First-principles data

Compound & Space group & Method & Remark & Total energy with respect to the Pnc2 structure [meV atom⁻¹] \\
\hline
aluminium tantalate & Pc & PBE+rVV10L & doubtful: it includes the strain energy of another functional's geometry & -0.440 \\